Calculated properties

| Formula | Space group | System | Functional | Remark | Equilibrium activation energy Q for diffusion via V vacancies in the V-rich limit, measured from its lowest-energy site [eV] | Activation energy for V-vacancy-mediated diffusion at equilibrium under N-rich conditions, referenced to the most stable site [eV] |
|---|---|---|---|---|---|---|
| vanadium(III) nitride | P-6m2 | Mn solute, Δμi ≤ 0 and vacancy E_f ≥ 0 as the only bounds on the rich limits, no limits from other compounds | RPBE on r²SCAN geometries | the same calculation in r2SCAN missed its lab check | 6.24 | 4.29 |